Relaxed structures from a DFT study of interstitial Cr in InAl3As4 (P-43m)

They can include metastable forms and reference structures, such as a clean host or a free molecule. Learned potentials proposed many of the starting structures, and made any amorphous part.

A periodic cell (Al18As24CrIn6, charge +2, atomic moments summing to 3.3 μB), relaxed in r2SCAN with forces of up to 0.10 eV/Å left:
49
Lattice="-5.7807 -5.7807 5.7807 -5.7807 5.7807 5.7807 -5.7807 0 -11.5614" pbc="T T T"
Al -8.656 -0.009 -8.645
As -10.03 -1.588 -7.261
As -7.252 1.495 -7.295
In -11.523 -0.003 -5.777
In -5.707 0.026 -5.798
Al -8.603 2.912 -5.777
Al -8.457 -2.803 -5.683
As -9.98 -4.304 -4.382
As -12.979 -1.59 -4.342
As -9.996 1.494 -4.303
As -7.158 -1.44 -4.21
As -13.097 4.177 -4.164
Al -14.265 -0.107 -2.977
Al -11.505 -2.933 -2.92
Al -8.626 0.017 -2.874
Al -2.899 -0.039 -2.881
Al -11.465 2.859 -2.872
As -7.261 -4.284 -1.501
As -10.012 -1.535 -1.549
As -15.798 -1.428 -1.495
As -12.978 1.466 -1.489
As -7.255 1.513 -1.488
As -10.006 4.283 -1.514
As -4.247 -1.529 -1.443
Cr -15.787 1.436 -1.446
Al -8.662 -2.913 -0.011
In -11.477 -0.065 0.019
In -5.758 0.014 0.007
Al -8.645 2.883 0.006
In -0.17 -0.129 0.109
As -10.018 -4.275 1.527
As -12.999 -1.53 1.507
As -7.329 -1.454 1.469
As -10.032 1.504 1.506
As -7.294 4.255 1.533
As -4.272 1.494 1.555
Al -5.915 -2.826 2.843
Al -11.524 -2.903 2.912
Al -14.378 -0.037 2.862
Al -8.668 0.021 2.92
Al -11.502 2.866 2.931
Al -5.779 2.914 2.908
As -7.303 -4.303 4.297
As -10.035 -1.499 4.303
As -7.259 1.504 4.312
Al -8.701 -2.916 5.795
In -11.595 -0.053 5.8
Al -8.665 2.854 5.83
As -10.072 1.462 7.376

A periodic cell (Al18As24CrIn6, atomic moments summing to 3.5 μB), relaxed in r2SCAN:
49
Lattice="-5.7807 -5.7807 5.7807 -5.7807 5.7807 5.7807 -5.7807 0 -11.5614" pbc="T T T"
As -7.281 1.487 -7.268
Al -8.682 -2.917 -5.761
In -5.784 -0.036 -5.78
Al -8.68 2.861 -5.79
As -10.066 -4.291 -4.264
As -7.295 -1.516 -4.274
As -10.046 1.49 -4.265
Al -11.582 -2.923 -2.889
Al -5.792 -2.896 -2.894
Al -8.664 -0.017 -2.883
Al -2.92 -0.017 -2.904
Al -11.551 2.86 -2.887
Al -5.792 2.858 -2.893
As -7.301 -4.283 -1.518
As -10.046 -1.544 -1.528
As -4.289 -1.518 -1.515
As -7.292 1.485 -1.498
As -10.059 4.262 -1.506
As -12.988 1.419 -1.412
Al -8.677 -2.91 0.001
In -5.797 -0.035 -0.011
Al -8.687 2.872 -0.007
In -11.48 -0.129 0.087
As -1.459 -1.451 1.444
As -10.072 -4.296 1.491
As -13.097 -1.541 1.524
As -7.305 -1.516 1.498
As -10.06 1.498 1.512
As -4.305 1.487 1.483
As -7.318 4.24 1.521
Al -5.815 -2.917 2.883
Al -14.463 -0.016 2.895
Al -8.682 -0.016 2.881
Al -2.9 0.047 2.885
Al -5.785 2.859 2.883
As -7.32 -4.29 4.262
As -10.048 -1.543 4.252
As -4.343 -1.445 4.327
As -7.302 1.491 4.26
As -4.273 4.237 4.257
In -11.661 -0.126 5.689
Al -8.686 -2.921 5.785
Al -8.687 2.86 5.756
In -5.87 0.062 5.864
As -10.155 1.424 7.192
As -7.309 -1.543 7.296
Al -8.68 -0.004 8.668
Cr -8.678 2.846 8.678
In -11.496 0.059 11.472

A periodic cell (Al18As24CrIn6, charge -1, atomic moments summing to 3.2 μB), relaxed in r2SCAN with forces of up to 0.29 eV/Å left:
49
Lattice="-5.7807 -5.7807 5.7807 -5.7807 5.7807 5.7807 -5.7807 0 -11.5614" pbc="T T T"
As -10.031 -1.516 -7.304
As -7.258 1.481 -7.319
Al -8.684 2.849 -5.862
Al -8.648 -2.905 -5.8
In -5.775 -0.021 -5.789
As -10.042 -4.281 -4.308
As -13.047 -1.499 -4.287
As -7.289 -1.507 -4.288
As -10.046 1.49 -4.308
As -13.05 4.264 -4.284
Al -11.546 -2.907 -2.92
Al -5.761 -2.85 -2.903
Al -14.431 0.006 -2.907
Al -8.663 0.005 -2.91
Al -2.881 -0.005 -2.896
Al -5.772 2.843 -2.9
Al -11.534 2.873 -2.912
As -7.297 -4.245 -1.481
As -10.035 -1.531 -1.542
As -4.248 -1.508 -1.509
As -13.042 1.497 -1.522
As -7.267 1.476 -1.504
As -10.05 4.282 -1.529
In -11.558 -0.062 -0.05
Al -8.642 2.916 -0.066
Al -8.683 -2.869 0.027
In -5.766 -0.029 -0.003
As -10.049 -4.295 1.489
As -13.137 -1.582 1.496
As -7.279 -1.507 1.512
As -4.274 1.488 1.502
As -9.997 1.57 1.46
As -7.292 4.259 1.498
Cr -11.547 0.05 2.802
Al -5.772 -2.891 2.888
Al -14.462 0.016 2.88
Al -8.653 0.011 2.874
Al -2.874 -0.015 2.869
Al -5.774 2.882 2.873
As -7.273 -4.283 4.269
As -10.019 -1.54 4.278
As -7.269 1.503 4.265
Al -8.641 -2.919 5.807
In -11.54 -0.012 5.836
In -5.765 -0.017 5.751
Al -8.646 2.887 5.766
In -5.768 5.763 5.769
As -10.032 1.522 7.282
As -10.051 -1.496 10.02

A periodic cell (Al18As24CrIn6, charge -1, atomic moments summing to 3.2 μB), relaxed in r2SCAN:
49
Lattice="-5.7807 -5.7807 5.7807 -5.7807 5.7807 5.7807 -5.7807 0 -11.5614" pbc="T T T"
As -7.289 1.562 -7.315
In -5.686 0.122 -5.884
Al -8.667 -2.832 -5.803
Al -8.665 2.927 -5.792
As -10.114 -4.295 -4.354
As -7.209 -1.374 -4.369
As -10.06 1.553 -4.299
Cr -8.628 -2.851 -2.902
Al -11.567 -2.834 -2.917
Al -5.775 -2.84 -2.894
Al -14.435 0.055 -2.903
Al -8.66 0.07 -2.91
Al -2.883 0.054 -2.913
Al -11.554 2.928 -2.909
As -10.113 -1.387 -1.462
As -4.261 -1.445 -1.525
As -13.067 1.563 -1.521
As -7.269 1.552 -1.51
As -10.037 4.296 -1.534
As -7.209 -4.313 -1.431
Al -8.652 -2.831 -0.007
In -5.76 0.05 -0.018
Al -8.659 2.93 -0.018
In -11.624 0.117 0.068
As -10.037 -4.213 1.495
As -13.067 -1.481 1.498
As -1.511 -1.469 1.501
As -7.27 -1.438 1.487
As -10.037 1.565 1.508
As -4.261 1.557 1.483
As -7.286 4.31 1.502
Al -11.56 -2.854 2.877
Al -5.773 -2.827 2.87
Al -14.438 0.028 2.876
Al -8.653 0.055 2.875
Al -2.886 0.053 2.871
Al -5.772 2.922 2.872
As -7.282 -4.213 4.242
As -10.024 -1.479 4.237
As -4.269 -1.446 4.254
As -7.28 1.557 4.266
In -5.841 5.748 5.686
Al -8.651 -2.845 5.766
In -11.456 -0.042 5.843
In -5.773 0.05 5.757
Al -8.668 2.942 5.758
As -7.281 -1.441 7.262
As -10.033 1.573 7.287
As -10.029 -1.475 10.021

A periodic cell (Al18As24CrIn6, charge +2, atomic moments summing to 3.2 μB), relaxed in r2SCAN with forces of up to 0.14 eV/Å left:
49
Lattice="-5.7807 -5.7807 5.7807 -5.7807 5.7807 5.7807 -5.7807 0 -11.5614" pbc="T T T"
As -7.292 -1.504 -10.033
As -7.337 1.492 -7.271
Al -8.676 -2.887 -5.868
In -5.676 0.075 -5.885
Al -8.704 2.884 -5.765
As -10.131 -4.295 -4.329
As -7.223 -1.486 -4.34
As -10.071 1.485 -4.277
Al -11.669 -2.891 -2.899
Cr -8.657 -2.891 -2.899
Al -8.67 0.027 -2.891
Al -2.884 0.001 -2.885
Al -11.556 2.885 -2.91
Al -5.806 2.887 -2.869
As -15.82 -1.516 -1.52
As -4.252 -1.492 -1.488
As -13.055 1.495 -1.533
As -7.281 1.484 -1.494
As -10.04 4.241 -1.522
As -7.234 -4.298 -1.437
As -10.13 -1.501 -1.447
In -5.77 -0.006 0.006
Al -8.648 2.886 -0.008
Al -8.667 -2.887 0.09
In -11.645 0.062 0.097
As -10.075 -4.278 1.544
As -13.088 -1.535 1.517
As -7.271 -1.489 1.52
As -10.014 1.497 1.501
As -4.283 1.509 1.502
As -7.302 4.276 1.508
Al -5.785 -2.888 2.891
Al -14.45 -0.028 2.89
Al -8.649 0.002 2.906
Al -2.917 0.001 2.876
Al -11.466 2.891 2.898
Al -5.783 2.885 2.884
As -10.05 -1.515 4.244
As -7.308 -4.247 4.257
As -4.296 -1.491 4.262
As -7.282 1.515 4.274
In -5.876 5.702 5.676
Al -8.693 -2.896 5.78
In -5.795 0.001 5.77
Al -8.651 2.892 5.778
In -11.444 -0.078 5.88
As -7.315 -1.49 7.261
As -10.033 1.543 7.305
Al -8.678 0 8.663

A periodic cell (Al18As24CrIn6, charge +1, atomic moments summing to 3.8 μB), relaxed in r2SCAN with forces of up to 0.10 eV/Å left:
49
Lattice="-5.7807 -5.7807 5.7807 -5.7807 5.7807 5.7807 -5.7807 0 -11.5614" pbc="T T T"
As -7.312 1.516 -7.299
In -5.695 0.087 -5.871
Al -8.683 -2.88 -5.81
Al -8.686 2.884 -5.776
As -10.132 -4.344 -4.344
As -7.214 -1.436 -4.346
As -10.067 1.5 -4.281
Al -11.602 -2.881 -2.904
Cr -8.663 -2.897 -2.896
Al -8.674 0.027 -2.891
Al -2.895 0.003 -2.89
Al -11.561 2.885 -2.899
Al -5.791 2.885 -2.881
As -4.267 -1.497 -1.497
As -13.077 1.517 -1.518
As -7.28 1.498 -1.498
As -10.049 4.249 -1.513
As -10.13 -1.442 -1.439
Al -8.661 -2.88 0.03
In -5.773 -0.001 0.003
Al -8.659 2.884 -0.003
In -11.64 0.086 0.09
As -10.05 -4.26 1.52
As -13.078 -1.528 1.512
As -7.275 -1.496 1.509
As -1.527 -1.522 1.524
As -10.031 1.517 1.521
As -4.277 1.504 1.502
As -7.305 4.257 1.526
Al -5.783 -2.888 2.89
Al -14.455 -0.03 2.89
Al -8.658 0.001 2.896
Al -2.907 0.001 2.885
Al -11.528 2.899 2.9
Al -5.784 2.869 2.89
As -7.299 -4.262 4.26
As -10.038 -1.526 4.254
As -4.288 -1.497 4.271
As -12.998 1.434 4.347
As -7.288 1.504 4.279
As -4.259 4.255 4.252
In -5.869 5.684 5.69
Al -8.674 -2.9 5.784
In -5.789 0 5.777
Al -8.673 2.882 5.777
In -11.473 -0.099 5.867
As -7.299 -1.495 7.273
As -10.048 1.519 7.3
Al -8.671 0.003 8.669

A periodic cell (Al18As24CrIn6, charge +3, atomic moments summing to 2.7 μB), relaxed in r2SCAN:
49
Lattice="-5.7807 -5.7807 5.7807 -5.7807 5.7807 5.7807 -5.7807 0 -11.5614" pbc="T T T"
As -7.339 -1.537 -9.991
As -7.288 1.481 -7.279
Al -8.683 -2.767 -5.778
In -5.791 0.008 -5.752
Al -8.681 2.791 -5.773
As -10.08 -4.286 -4.268
As -10.073 1.474 -4.267
As -7.28 -1.49 -4.249
Al -5.784 -2.872 -2.864
Al -8.655 0.018 -2.884
Al -2.926 0.013 -2.883
Al -11.493 2.924 -2.922
Al -11.64 -2.85 -2.843
Al -5.701 2.854 -2.837
As -7.277 -4.25 -1.48
As -15.819 -1.472 -1.481
As -10.028 -1.531 -1.538
As -4.289 -1.479 -1.493
As -13.084 1.499 -1.49
As -7.298 1.545 -1.509
As -10.08 4.271 -1.459
Al -8.656 -2.877 0.019
In -11.379 -0.018 0.039
In -5.791 0.025 0.005
In -0.202 -0.039 -0.027
Cr -14.46 0.052 0.013
Al -8.653 2.912 0.02
As -10.058 -4.26 1.487
As -13.109 -1.473 1.506
As -7.293 -1.475 1.509
As -10.03 1.55 1.544
As -4.28 1.536 1.522
As -7.296 4.319 1.522
Al -5.869 2.851 2.844
Al -5.806 -2.874 2.883
Al -8.651 0.018 2.902
Al -2.93 0.018 2.91
Al -14.455 0.005 3.026
As -7.335 -4.236 4.261
As -10.058 -1.464 4.276
As -4.312 -1.49 4.267
As -7.3 1.534 4.313
Al -8.706 -2.87 5.781
In -11.572 0.001 5.783
In -5.8 0.008 5.769
Al -8.71 2.905 5.785
As -7.289 -1.504 7.265
As -10.096 1.53 7.276
Al -8.694 0.014 8.552

A periodic cell (Al36As48CrIn12, charge +2, atomic moments summing to 3.3 μB), relaxed in r2SCAN:
97
Lattice="5.7807 11.5614 5.7807 5.7807 5.7807 -11.5614 -5.7807 11.5614 -5.7807" pbc="T T T"
As 1.493 18.855 -15.82
Al 2.893 17.341 -14.366
As 4.268 24.626 -13.066
As 1.5 15.814 -13.048
In 0.011 17.35 -11.551
In 5.771 23.11 -11.567
Al 2.902 14.445 -11.547
In 5.778 17.339 -11.548
Al 2.887 20.227 -11.547
As 4.274 10.06 -10.079
As 1.501 13.049 -10.053
As -1.509 15.829 -10.061
As 4.276 15.829 -10.051
As 7.284 18.845 -10.054
As 4.275 21.61 -10.058
As 1.511 18.84 -10.045
As 7.278 24.601 -10.042
Al 2.901 11.558 -8.671
Al 8.665 11.563 -8.672
Al 5.783 14.447 -8.67
Al 0.057 14.51 -8.709
Al 2.898 17.336 -8.67
Al 8.65 17.323 -8.683
Al 0.006 20.23 -8.672
Al 5.776 20.224 -8.675
Al 2.889 23.11 -8.68
Al 5.785 26.004 -8.672
Al 5.738 8.728 -8.633
As 4.278 7.27 -7.295
As 1.53 10.017 -7.306
As 7.297 10.05 -7.283
As -1.5 13.078 -7.311
As 4.274 13.063 -7.296
As 1.512 15.839 -7.263
As 7.277 15.834 -7.284
As 4.268 18.848 -7.294
As 1.504 21.615 -7.291
As 7.273 21.612 -7.286
As 4.267 24.63 -7.303
Al 2.909 8.66 -5.77
Cr -2.901 11.59 -5.793
In 0.133 11.578 -5.795
In 5.781 11.567 -5.782
Al 2.912 14.448 -5.781
Al 8.651 14.44 -5.789
Al -2.889 14.554 -5.782
In 5.774 17.348 -5.788
In -0.001 17.366 -5.789
In 11.426 17.363 -5.778
Al 2.88 20.223 -5.798
Al 8.65 20.235 -5.778
In 5.772 23.13 -5.8
Al 2.895 26.01 -5.797
As 1.509 7.273 -4.285
As -1.496 10.027 -4.283
As 4.289 10.049 -4.284
As 7.29 13.06 -4.275
As -1.489 15.848 -4.267
As 4.284 15.832 -4.282
As 10.034 15.809 -4.264
As 1.514 18.845 -4.271
As 7.289 18.844 -4.274
As 4.279 21.6 -4.296
As 1.534 13.082 -4.246
Al 2.887 23.121 -2.986
Al 2.903 5.784 -2.889
Al 0.045 8.634 -2.851
Al 2.911 11.543 -2.884
Al 5.781 14.443 -2.897
Al 0.005 14.454 -2.881
Al 2.884 17.315 -2.9
Al 8.655 17.333 -2.887
Al -0.045 20.192 -2.939
Al 5.775 20.218 -2.9
As 1.49 4.289 -1.517
As -1.518 7.284 -1.516
As 4.269 7.297 -1.512
As 1.505 10.064 -1.499
As -1.499 13.077 -1.497
As 4.269 13.072 -1.516
As 1.504 15.831 -1.499
As 7.281 15.827 -1.507
As 4.276 18.825 -1.529
As 1.487 21.587 -1.507
In 0.004 5.807 0.005
Al 2.89 8.669 -0.001
In 5.775 11.56 -0.024
Al 2.888 14.439 0
In 5.779 17.329 -0.004
Al 2.888 20.129 -0.004
As 1.515 7.292 1.509
As 4.275 10.064 1.491
As 7.275 13.075 1.487
As 4.276 15.829 1.497
Al 5.779 14.452 2.879
Al 2.893 17.315 2.894
As 4.238 13.091 4.239

A periodic cell (Al36As48CrIn12, atomic moments summing to 3.5 μB), relaxed in r2SCAN:
97
Lattice="5.7807 11.5614 5.7807 5.7807 5.7807 -11.5614 -5.7807 11.5614 -5.7807" pbc="T T T"
As 1.476 18.903 -15.785
Al 0.004 14.449 -14.44
Al 2.876 17.345 -14.399
As 1.496 15.84 -13.059
As 4.274 18.864 -13.063
As 4.255 24.626 -13.065
Al 2.88 8.677 -11.556
In 0.009 11.57 -11.569
Al -2.884 14.453 -11.56
Al 2.9 14.453 -11.569
In -0.006 17.343 -11.554
In 5.777 17.348 -11.558
Al 2.881 20.233 -11.554
In 5.779 23.124 -11.562
As 4.27 10.069 -10.066
As 1.528 13.071 -10.069
As 4.276 15.84 -10.059
As 1.505 18.85 -10.05
As 7.287 18.852 -10.052
As 4.275 21.619 -10.059
As -1.504 15.833 -10.046
As 7.282 24.629 -10.046
Al 8.658 11.55 -8.676
Al 2.898 11.566 -8.678
Al 0.06 14.478 -8.706
Al 5.781 14.453 -8.674
Al 2.898 17.345 -8.674
Al 8.663 17.338 -8.671
Al 0.002 20.233 -8.671
Al 5.783 20.237 -8.67
Al 2.891 23.117 -8.67
Al 5.725 8.695 -8.633
As 4.253 7.284 -7.276
As 1.529 10.044 -7.31
As 7.277 10.053 -7.285
As -1.478 13.12 -7.342
As 4.273 13.075 -7.292
As 1.521 15.849 -7.28
As 7.283 15.839 -7.284
As 4.271 18.86 -7.291
As 10.038 18.866 -7.298
As 1.505 21.62 -7.283
As 7.29 21.624 -7.293
As 4.269 24.632 -7.289
In -0.003 5.783 -5.773
Al 2.891 8.666 -5.768
Cr -2.891 11.571 -5.784
In 0.087 11.566 -5.804
In 5.777 11.565 -5.779
Al 8.658 14.449 -5.775
Al -2.894 14.475 -5.781
Al 2.903 14.457 -5.78
In -0.003 17.347 -5.785
In 11.479 17.349 -5.755
In 5.778 17.351 -5.783
Al 2.89 20.236 -5.778
As 1.517 7.284 -4.272
As 4.275 10.059 -4.273
As 1.523 13.083 -4.263
As 7.284 13.066 -4.268
As -1.505 15.842 -4.276
As 4.281 15.845 -4.272
As 7.291 18.847 -4.273
As 1.51 18.851 -4.269
As 4.29 21.62 -4.285
As -1.486 10.045 -4.24
As 10.035 15.823 -4.25
Al 0.009 2.891 -2.886
Al -2.884 5.776 -2.892
Al 2.899 5.773 -2.885
Al 0.044 8.64 -2.862
Al 2.899 11.559 -2.887
Al -0.004 14.453 -2.893
Al 5.783 14.454 -2.886
Al 2.889 17.336 -2.885
Al 8.657 17.338 -2.877
Al -0.043 20.201 -2.919
Al 5.784 20.229 -2.896
Al 2.9 23.123 -2.944
As 1.507 4.283 -1.509
As -1.509 7.297 -1.518
As 4.271 7.295 -1.509
As 1.51 10.069 -1.499
As 4.27 13.079 -1.506
As 1.502 15.834 -1.504
As 7.279 15.838 -1.494
As 4.277 18.854 -1.514
As 1.484 21.601 -1.542
In 0.003 5.785 -0.004
Al 2.888 8.667 0
In 5.782 11.568 -0.005
Al 2.89 14.453 0.007
Al 2.889 20.191 0.005
As 1.506 7.29 1.507
As 4.269 10.065 1.497
As 7.284 13.078 1.5
As 4.278 15.834 1.511

A periodic cell (Al36As48CrIn12, charge -1, atomic moments summing to 3.2 μB), relaxed in r2SCAN:
97
Lattice="5.7807 11.5614 5.7807 5.7807 5.7807 -11.5614 -5.7807 11.5614 -5.7807" pbc="T T T"
As 1.461 18.893 -15.775
Al 2.895 11.556 -14.444
Al 0.009 14.449 -14.444
Al 2.89 17.369 -14.424
As 1.508 15.849 -13.072
As 4.276 18.869 -13.064
As 4.249 24.619 -13.067
Al 2.884 8.671 -11.556
In -0.006 11.565 -11.554
Al -2.882 14.447 -11.554
Al 2.899 14.452 -11.58
In -0.005 17.336 -11.558
In 5.774 17.35 -11.56
Al 2.879 20.229 -11.559
In 5.773 23.126 -11.556
As 4.266 10.069 -10.064
As 1.532 13.072 -10.079
As 4.273 15.841 -10.059
As 1.504 18.85 -10.057
As 7.286 18.852 -10.052
As 4.267 21.615 -10.056
As -1.495 15.823 -10.04
As 7.278 24.616 -10.04
Al -2.9 11.59 -8.688
Al 2.888 11.566 -8.677
Al 5.776 14.445 -8.675
Al 0.07 14.455 -8.697
Al 8.665 17.336 -8.67
Al 2.899 17.353 -8.67
Al 0.002 20.228 -8.672
Al 5.783 20.238 -8.667
Al 2.895 23.122 -8.664
Al 5.717 8.671 -8.645
As -1.458 13.112 -7.357
As 4.248 7.283 -7.27
As 1.517 10.048 -7.3
As 7.27 10.043 -7.296
As 4.266 13.072 -7.291
As 7.282 15.832 -7.284
As 1.524 15.853 -7.281
As 4.275 18.864 -7.286
As 10.037 18.866 -7.301
As 1.506 21.618 -7.282
As 7.284 21.624 -7.282
As 4.276 24.639 -7.287
In 0.008 5.778 -5.777
Al 2.886 8.666 -5.769
Cr -2.892 11.557 -5.789
In 0.068 11.592 -5.798
In 5.783 11.564 -5.785
Al -2.893 14.406 -5.785
Al 8.666 14.445 -5.771
Al 2.9 14.453 -5.78
In -0.01 17.34 -5.781
In 5.784 17.352 -5.782
In 11.504 17.369 -5.771
Al 2.891 20.232 -5.768
As 1.52 7.281 -4.27
As -1.507 10.031 -4.262
As 4.277 10.062 -4.275
As 1.522 13.085 -4.26
As 7.285 13.066 -4.266
As -1.518 15.823 -4.29
As 4.284 15.843 -4.276
As 10.05 15.829 -4.264
As 1.503 18.845 -4.271
As 7.289 18.854 -4.27
As 4.27 21.625 -4.266
Al 0.013 2.887 -2.883
Al 2.899 5.764 -2.884
Al 0.032 8.647 -2.884
Al 2.9 11.562 -2.888
Al -0.01 14.451 -2.898
Al 5.786 14.454 -2.886
Al 2.893 17.339 -2.887
Al 8.668 17.339 -2.888
Al -0.031 20.195 -2.9
Al 5.778 20.229 -2.892
As 1.519 4.267 -1.501
As -1.499 7.298 -1.519
As 4.269 7.293 -1.509
As 1.506 10.069 -1.505
As 4.272 13.08 -1.504
As 1.499 15.841 -1.504
As 7.294 15.834 -1.502
As 4.285 18.84 -1.514
As 1.498 21.57 -1.524
In 0.005 5.775 -0.009
Al 2.886 8.668 0
In 5.782 11.566 0
Al 2.89 14.458 0.007
Al 2.886 20.152 0.003
As 1.504 7.288 1.504
As 4.273 10.058 1.503
As 7.281 13.081 1.499
As 4.28 15.841 1.511
Al 2.88 5.761 2.877

A periodic cell (Al36As48CrIn12, charge +1, atomic moments summing to 3.8 μB), relaxed in r2SCAN:
97
Lattice="5.7807 11.5614 5.7807 5.7807 5.7807 -11.5614 -5.7807 11.5614 -5.7807" pbc="T T T"
As 1.482 18.878 -15.802
Al 0.002 14.447 -14.446
Al 2.893 17.334 -14.391
As 1.495 15.83 -13.052
As 4.276 18.861 -13.062
As 4.254 24.622 -13.067
In -0.002 11.576 -11.57
In 5.781 11.578 -11.559
Al -2.887 14.452 -11.565
Al 2.901 14.454 -11.558
In 5.777 17.349 -11.554
In 0.001 17.354 -11.554
Al 2.885 20.231 -11.551
In 5.775 23.124 -11.563
As 4.273 10.063 -10.069
As 1.518 13.063 -10.061
As -1.499 15.833 -10.059
As 4.279 15.837 -10.056
As 7.284 18.852 -10.052
As 4.276 21.617 -10.059
As 1.51 18.846 -10.047
As 7.282 24.619 -10.043
Al 2.898 11.561 -8.673
Al 8.659 11.551 -8.671
Al 0.053 14.488 -8.702
Al 5.782 14.451 -8.67
Al 2.898 17.34 -8.67
Al 8.654 17.331 -8.678
Al 0.003 20.231 -8.67
Al 5.778 20.234 -8.671
Al 2.888 23.113 -8.673
Al 5.734 8.705 -8.633
As 4.26 7.28 -7.286
As 1.523 10.037 -7.3
As 7.28 10.052 -7.279
As -1.487 13.101 -7.322
As 4.271 13.071 -7.293
As 1.515 15.846 -7.273
As 7.279 15.837 -7.282
As 4.269 18.856 -7.291
As 10.024 18.872 -7.313
As 1.502 21.617 -7.284
As 7.278 21.622 -7.285
As 4.264 24.632 -7.297
In -0.002 5.783 -5.779
Al 2.899 8.666 -5.768
Cr -2.896 11.557 -5.781
In 0.101 11.572 -5.782
In 5.778 11.571 -5.78
Al 8.654 14.444 -5.78
Al -2.89 14.512 -5.777
Al 2.907 14.457 -5.778
In 0 17.359 -5.787
In 5.777 17.353 -5.784
In 11.455 17.354 -5.782
Al 2.886 20.231 -5.784
Al 8.655 20.239 -5.778
As 1.519 7.274 -4.274
As 4.283 10.056 -4.278
As 1.532 13.086 -4.251
As 7.285 13.065 -4.268
As -1.492 15.85 -4.272
As 4.284 15.842 -4.277
As 10.038 15.819 -4.261
As 1.51 18.85 -4.27
As 7.289 18.848 -4.27
As 4.287 21.612 -4.289
As -1.469 10.027 -4.249
Al 0.002 2.894 -2.894
Al 2.903 5.771 -2.887
Al 0.053 8.633 -2.851
Al 2.906 11.551 -2.883
Al 0.001 14.456 -2.885
Al 5.781 14.451 -2.89
Al 2.886 17.328 -2.891
Al 8.656 17.334 -2.883
Al -0.052 20.192 -2.927
Al 5.779 20.228 -2.895
Al 2.887 23.114 -2.949
As 1.494 4.288 -1.508
As -1.512 7.291 -1.515
As 4.268 7.295 -1.512
As 1.51 10.067 -1.494
As 4.269 13.076 -1.509
As 1.502 15.836 -1.499
As 7.279 15.834 -1.498
As 4.274 18.843 -1.52
As 1.467 21.588 -1.533
Al 2.889 8.667 0.002
In 5.779 11.567 -0.01
Al 2.889 14.448 0.004
Al 2.889 20.175 0.002
As 1.51 7.289 1.51
As 4.27 10.065 1.494
As 7.282 13.076 1.499
As 4.278 15.835 1.502
Al 2.893 17.328 2.892

A periodic cell (Al36As48CrIn12, charge +3, atomic moments summing to 2.6 μB), relaxed in r2SCAN:
97
Lattice="5.7807 11.5614 5.7807 5.7807 5.7807 -11.5614 -5.7807 11.5614 -5.7807" pbc="T T T"
As 1.497 15.815 -13.056
Al 2.9 14.429 -11.573
In 0.003 17.344 -11.575
Al 2.891 20.237 -11.451
As 4.262 10.078 -10.093
As 1.515 13.061 -10.068
As -1.495 15.831 -10.08
As 4.268 15.816 -10.055
As 1.503 18.814 -10.036
As 4.312 21.623 -10.04
Al 5.663 8.673 -8.686
Al 2.87 11.547 -8.679
Al 0.007 14.447 -8.707
Al 5.802 14.464 -8.666
Al 2.915 17.333 -8.659
Al 0.027 20.235 -8.664
Al 5.796 20.222 -8.653
Al 2.904 23.104 -8.654
Al 5.794 25.988 -8.68
As 4.254 7.267 -7.288
As 1.502 10.048 -7.294
As 7.259 10.063 -7.252
As -1.487 13.05 -7.327
As 4.266 13.075 -7.329
As 1.518 15.797 -7.293
As 7.295 15.842 -7.284
As 4.278 18.844 -7.287
As 1.512 21.61 -7.277
As 7.287 21.621 -7.289
As 4.278 24.629 -7.298
Al -2.885 14.453 -5.913
In 0.11 17.457 -5.892
Al 2.875 8.666 -5.794
In 0.009 11.56 -5.801
Al 2.917 14.454 -5.77
Al 8.676 14.463 -5.79
In 5.791 17.35 -5.784
Al 2.91 20.234 -5.785
Al 8.65 20.231 -5.787
In 5.783 23.126 -5.794
Al 2.896 26.007 -5.797
In 5.687 11.674 -5.692
As 1.512 7.282 -4.287
As -1.474 10.033 -4.303
As 4.287 10.017 -4.282
As -4.302 13.033 -4.319
As 1.542 13.033 -4.296
As 7.331 13.067 -4.267
As -1.452 15.846 -4.318
As 4.301 15.832 -4.285
As 10.065 15.83 -4.258
As 7.292 18.848 -4.278
As 4.289 21.612 -4.288
As 1.532 18.848 -4.245
Al 2.9 5.769 -2.929
Al 0.007 8.647 -2.897
Al -2.893 11.45 -2.913
Al 2.921 11.552 -2.885
Cr -2.878 14.44 -2.897
Al 0.129 14.456 -2.906
Al 5.789 14.451 -2.888
Al 2.925 17.324 -2.89
Al 8.65 17.333 -2.901
Al 0.007 20.244 -2.899
Al 5.783 20.227 -2.902
Al 2.898 23.114 -2.928
As 1.491 4.296 -1.536
As -1.508 7.28 -1.525
As 4.251 7.295 -1.532
As 1.526 10.035 -1.531
As -1.452 13.023 -1.47
As 4.29 13.062 -1.517
As 1.539 15.842 -1.484
As 7.29 15.829 -1.512
As 4.283 18.849 -1.519
As -1.48 18.862 -1.496
As 1.542 21.612 -1.513
In -0.001 5.795 -0.02
Al 2.911 8.682 0.005
In 5.795 11.568 -0.005
Al 2.926 14.441 0.001
In 0.019 17.345 0.002
In 5.786 17.344 -0.016
Al 2.899 20.207 -0.003
In 0.103 11.484 0.084
As 1.503 7.297 1.488
As 4.295 10.06 1.498
As 1.537 13.082 1.521
As 7.302 13.068 1.494
As 4.292 15.839 1.489
As 1.522 18.838 1.506
Al 2.901 5.877 2.885
Al 2.901 11.545 2.885
Al 5.792 14.45 2.854
Al 2.899 17.32 2.88
As 4.258 13.105 4.242
In 5.672 11.48 5.656
